DFT results

Zr2SiN (#166), lattice parameters set to Zr2AlN values | r²SCAN | mean distance to the nearest neighbour 2.455 Å | mean distance from the Si site to its 12 nearest neighbours 3.102 Å